Simulation summary

VMn3Te8, Ga_Mn in a sheet, 1-in-9 replacement
functional: DFT-HSE06
remark: doubtful: it includes the strain energy of another functional's geometry
ΔE_sub: 1.0 eV

LN-type ZnSnO3, Nb_Zn, 1-in-8 replacement
functional: r2SCAN+rVV10
ΔE_sub: 0.9 eV

La3Rh2In3 (No. 157), Hg_In, 1-in-9 replacement
functional: r2SCAN+D3(BJ)-ATM+SOC
remark: doubtful: it includes the strain energy of another functional's geometry
ΔE_sub: -0.1 eV

hcp Al (No. 194), Ga_Al, 1-in-48 replacement
functional: DFT (LDA)
remark: doubtful: it includes the strain energy of another functional's geometry
ΔE_sub: 0.1 eV

TaSi2 (P3112), Au substituting for Ta, 1 in 9
functional: SCAN+rVV10
remark: doubtful: it includes the strain energy of another functional's geometry
ΔE_sub: 3.5 eV

Zr3CN (No. 160), Hf_Zr (next to 3 N), 1-in-21 replacement
functional: DFT-HSE06
remark: doubtful: it includes the strain energy of another functional's geometry
ΔE_sub: 0.0 eV

La3Co2Sn7 (No. 10), Pt_Co, 1-in-4 replacement
functional: DFT-r2SCAN
ΔE_sub: -1.5 eV

cubic NbC, S_C, 1-in-27 replacement
functional: MS-B86bl
remark: doubtful: it includes the strain energy of another functional's geometry
ΔE_sub: 0.8 eV